Formula	Space group	Case	Method	Result
Bi$_4$Pb$_7$Se$_{13}$	C2/m	-	hybrid DFT (HSE06)	least vertical distance from the electrons' band to the next, near its edge, in HSE06, up to 5 eV 0.16 eV
BeGaNS	P3m1	-	hybrid DFT (HSE06)	least vertical distance from the electrons' band to the next, near its edge, in HSE06, up to 5 eV 1.12 eV
CuLuSeTe$_3$Zn$_2$	R3m	carriers: electrons	hybrid DFT (HSE06)	least vertical distance from the electrons' band to the next, near its edge, in HSE06, up to 5 eV 1.35 eV; limited density-of-states mass of the electrons in HSE06 1.51 mₑ
GeHfS$_4$Sn	Pnma	carriers: electrons	hybrid DFT (HSE06)	least vertical distance from the electrons' band to the next, near its edge, in HSE06, up to 5 eV 0.00 eV; limited density-of-states mass of the electrons in HSE06 0.93 mₑ
Cu$_2$Ga$_2$S$_3$Se	C2	-	hybrid DFT (HSE06)	least vertical distance from the electrons' band to the next, near its edge, in HSE06, up to 5 eV 1.00 eV; limited density-of-states mass of the electrons in HSE06 0.18 mₑ
Mg$_3$SSe$_2$	P6$_3$/mmc	-	hybrid DFT (HSE06)	least vertical distance from the electrons' band to the next, near its edge, in HSE06, up to 5 eV 0.11 eV; limited density-of-states mass of the electrons in HSE06 1.00 mₑ
GeS	P21/m	carriers: electrons	hybrid DFT (HSE06)	least vertical distance from the electrons' band to the next, near its edge, in HSE06, up to 5 eV 1.21 eV; ratio of the heaviest to the lightest electron mass within the layers in HSE06 12.2; electron mass in the lightest direction within the layers in HSE06 0.14 mₑ
LiBiSe2	R-3m	-	hybrid DFT (HSE06)	least vertical distance from the electrons' band to the next, near its edge, in HSE06, up to 5 eV 1.69 eV